Crystal, Space group, System, Method, Remark, Result, experiment
hcp aluminum, "P63/mmc, no. 194", "(10-11) slab, 10.9 Å thick film", CHGNet 0.3.0 (machine-learned potential), -, surface energy γ 0.4 J/m², "Al (Fm-3m): mean surface energy 1.1 J/m² (300 K, approximate)"
Cs5CuBi2, "R-3m, no. 166", "(11-20) slab, 16.1 Å thick film", HSE06, -, computed E_gap 0.5 eV, -
CrB2, P63/mmc, "neutral B vacancy (site 3 of 3), 48-atom cell, B-rich", MS0, doubtful: it includes the strain energy of another functional's geometry, formation energy E_f 2.1 eV, -
Ti2Co2Cu, "P4/mbm, no. 127", "(100) slab, 6.7 Å thick film", HSE06, doubtful: it includes the strain energy of another functional's geometry, surface energy γ 2.4 J/m², -